{"compound": "C₃N₆Y₂", "space_group": "C2/m", "system": "-1.5% equibiaxial strain in (001)", "method": "DFT (PBEsol)", "mean atomic volume [Å3/atom]": 12.2}